We ran r2SCAN+rVV10//rev-vdW-DF2 on Mo(PF3)2 adsorbed on Mo(110) (remark: the same calculation in rev-vdW-DF2 missed its lab check; some starts fell apart, so it may be short-lived) and found that its formation energy referenced to solid Mo and gas-phase HF, PH3 and H2 is -6.16 eV.
When TaF4 surface species on a TaSi2(10-12) slab with silicon termination is calculated with detailed balance with unit sticking on rev-vdW-DF2 (remark: this method missed its lab check on binding energies), the common logarithm of the desorption rate coefficient k_des in s⁻¹ at 200 °C is -6.7, the common logarithm of the desorption rate coefficient k_des in s⁻¹ at 300 °C is -2.6 and the common logarithm of the desorption rate coefficient k_des in s⁻¹ at 400 °C is 0.3.
When a substitutional gallium atom (Ga_{Rh}) in cubic Rh (space group Fm-3m) is calculated with DFT (r2SCAN) (remark: the same calculation in PBEsol missed its lab check), the isotropic elastic dipole (positive for lattice expansion) is 0.4 eV.
We ran r2SCAN+rVV10 on the reaction Ru(dmbd)(CO)3 → Ru(dmbd)(CO)2* + CO* (dissociative adsorption; dmbd = 2,3-dimethylbutadiene) on clean (110) surface of W (surface supercell of 1.13 nm²) and found that its d(Ru–C) at the TS (bond cleaved) is 2.79 Å and its lower-bound estimate of the transition structure's imaginary frequency is 113 cm^-1.